{"formula": "BaAgAmS3", "sg": "C2/m", "xc": "r2SCAN+rVV10", "states at the Fermi level [per eV per atom]": 0.36}
{"formula": "C3H4N6O", "sg": "P21/c", "xc": "r2SCAN+rVV10", "elastic constant (C46) [GPa]": 0.2}
{"formula": "K2LiLuSb2", "sg": "Ibam, no. 72", "xc": "r2SCAN+rVV10", "electron density of states mass [m_e]": 2.5, "effective density of conduction states at 300 K [per cm³]": 9.7e+19, "distance to the next conduction band [eV]": 0.08, "hole mass [m_e]": 0.82, "hole density of states mass [m_e]": 1.5, "effective density of valence states at 300 K [per cm³]": 4.7e+19}
{"formula": "TiIrGa", "sg": "P-62m, no. 189", "xc": "DFT (r2SCAN)", "shear modulus [GPa]": 92.1, "Young's modulus [GPa]": 240, "Poisson ratio": 0.30, "density [g/cm³]": 11.4, "hydrostatic bulk modulus [GPa]": 198, "universal anisotropy index": 0.12}
{"formula": "Y2AlGe2", "sg": "P4/mbm, no. 127", "xc": "DFT (r2SCAN)", "nearest neighbours (Ge–Ge) [Å]": 2.54, "nearest neighbours (Al–Ge) [Å]": 2.74, "nearest neighbours (Y–Ge) [Å]": 2.89}
{"formula": "Pd3BiSe", "sg": "Imma", "xc": "DFT (r2SCAN)", "states at the Fermi level per eV per atom of its element (Pd 4d)": 0.39, "states at the Fermi level per eV per atom of its element (Bi 6s)": 0.034, "states at the Fermi level per eV per atom of its element (Bi 6p)": 0.50, "states at the Fermi level per eV per atom of its element (Se 4p)": 0.57}
{"formula": "BaNiCuSb2", "sg": "I-4m2", "xc": "DFT (r2SCAN)", "nearest neighbours (Cu–Sb) [Å]": 2.59, "nearest neighbours (Ni–Sb) [Å]": 2.59, "nearest neighbours (Ba–Sb) [Å]": 3.59}
{"formula": "HfNF", "sg": "R-3m, no. 166", "xc": "DFT (r2SCAN)", "mean electron effective mass [electron masses]": 0.96}
{"formula": "LiCuScF6", "sg": "P42nm, no. 102", "xc": "r2SCAN+U", "quadrupole coupling size (Cu) [MHz]": 163, "highest NQR line (Cu) [MHz]": 82.2, "field gradient Vzz (Sc) [×10²¹ V/m²]": 2.69, "field gradient's asymmetry (Sc)": 0.76, "quadrupole coupling size (Sc) [MHz]": 14.3, "highest NQR line (Sc) [MHz]": 2.88}
{"formula": "Sr2Ga5Sn", "sg": "Cmcm, no. 63", "xc": "DFT (r2SCAN)", "mean interband ε2 from 800 to 2500 nm": 30}
{"formula": "LaPtBi (lanthanum platinum bismuthide)", "sg": "P63mc, no. 186", "xc": "r2SCAN+rVV10", "nearest neighbours (Pt–Bi) [Å]": 2.78, "nearest neighbours (La–Pt) [Å]": 3.14}
{"formula": "Ti4CrMn5", "sg": "P4/mmm, no. 123", "xc": "r2SCAN + spin-orbit coupling", "spin magnetisation [T]": 0.34}
{"formula": "Zr6IrP2", "sg": "P-62m, no. 189", "xc": "DFT (r2SCAN)", "mean Bader charge (Zr) [e]": 1.10, "mean Bader charge (Ir) [e]": -2.65, "mean Bader charge (P) [e]": -1.99}
{"formula": "CeYAl2O6", "sg": "Imm2", "xc": "r2SCAN+U", "distance to the next valence band of its spin [eV]": 2.68, "distance to the valence top of the other spin [eV]": 2.70}
{"formula": "SrCaNi4", "sg": "F-43m", "xc": "r2SCAN + spin-orbit coupling", "spin magnetisation [T]": 0.09}
{"formula": "K2GaI5", "sg": "I4mm", "xc": "r2SCAN+rVV10", "computed band gap [eV]": 1.57}
{"formula": "CeCI", "sg": "C2/m, no. 12", "xc": "r2SCAN+rVV10", "sizes of spin moments (with spin-orbit coupling, Ce) [μB]": 0.73}
{"formula": "Mg5In2Si2", "sg": "Cmce, no. 64", "xc": "DFT (r2SCAN)", "permittivity at 633 nm (ε1)": -11, "permittivity at 633 nm (ε2)": 26}
{"formula": "Cr2Ni5Ir", "sg": "Pbam", "xc": "DFT (r2SCAN)", "computed band gap [eV]": 0.00}
{"formula": "CoGeRuO6", "sg": "P-31c, no. 163", "xc": "r2SCAN+U", "shear modulus [GPa]": 80.6, "Young's modulus [GPa]": 207, "Poisson ratio": 0.28, "density [g/cm³]": 5.94, "hydrostatic bulk modulus [GPa]": 150, "universal anisotropy index": 0.35}
{"formula": "C10H8CoN8O2", "sg": "P-1, no. 2", "xc": "r2SCAN+rVV10", "elastic constant (C45) [GPa]": -0.6, "elastic constant (C46) [GPa]": 1.0, "elastic constant (C56) [GPa]": 1.5}
{"formula": "TlV3O8", "sg": "P21/m", "xc": "DFT (r2SCAN)", "electron mass (along b) [m_e]": 1.8, "electron mass (along a) [m_e]": 2.3, "electron mass (normal to the ab plane) [m_e]": 41}
{"formula": "MgNi3As2", "sg": "C2/m", "xc": "DFT (r2SCAN)", "plasma frequency [eV]": 3.70, "rms Fermi velocity [×10⁵ m/s]": 3.60, "resistivity times mean free path [×10⁻¹⁶ Ω m²]": 14.5, "lowest plasma frequency [eV]": 2.78, "highest plasma frequency [eV]": 4.21, "resistivity times mean free path along best axis [×10⁻¹⁶ Ω m²]": 12.1}
{"formula": "C9H13NO4", "sg": "Cc", "xc": "r2SCAN+rVV10", "volume [Å³ per atom]": 8.4}